- Mg2CoIr5B2 (P4/mbm), neutral Co vacancy, Co-rich: r²SCAN formation energy 1.52 eV
- YHf6N9 (R-3, #148), neutral nitrogen monovacancy (V(N)), N-rich growth conditions: GGA-PBEsol formation energy 3.51 eV
- FeV3N4 (P6_3/mmc, #194), neutral nitrogen monovacancy (v(N)), N-rich growth conditions: r²SCAN formation energy 2.14 eV
- Si5O(AsO4)6 (P-31c, #163), neutral oxygen monovacancy (V(O)), O-rich growth conditions: r²SCAN formation energy 1.89 eV
- HfTaN3 (R3c, #161), neutral nitrogen monovacancy (V(N)), N-rich growth conditions: r²SCAN formation energy 3.67 eV
- ZnBeO2 (Pna21), neutral O vacancy, O-rich: HSE06 formation energy 5.13 eV
- Ni5MnO6 (P3112), neutral Ni vacancy, Ni-rich: r²SCAN+U formation energy 1.41 eV
- Be2TiN2 (P6_3/mmc, #194), neutral nitrogen monovacancy (V(N)), N-rich growth conditions: r²SCAN formation energy 4.94 eV
- Sr24B7N23 (P4mm, #99), neutral nitrogen monovacancy (V(N)), N-rich growth conditions: r²SCAN formation energy 0.52 eV
- Ba7LaMnNb15O48 (P1, #1), neutral oxygen monovacancy (V(O)), O-rich growth conditions: r²SCAN formation energy 2.87 eV
- ScMo4N6 (P-31m, #162), neutral nitrogen monovacancy (V(N)), N-rich growth conditions: r²SCAN formation energy 1.57 eV
- Cs2AgVTe4 (Fddd, #70), neutral silver monovacancy (v(Ag)), Ag-rich growth conditions: r²SCAN+rVV10 formation energy 1.10 eV
- Fe2VAl (R3m), neutral Fe vacancy, Fe-rich: r²SCAN formation energy 1.45 eV
- Li17Zr9N17 (R3m, #160), neutral nitrogen monovacancy (V(N)), N-rich growth conditions: r²SCAN formation energy 4.26 eV
- Sr4Ta2O9 (P-3c1, #165), neutral oxygen monovacancy (V(O)), O-rich growth conditions: HSE06 formation energy 5.97 eV
- Rb2Ta2WTeO12 (C2/m), neutral O vacancy, O-rich: HSE06 formation energy 2.38 eV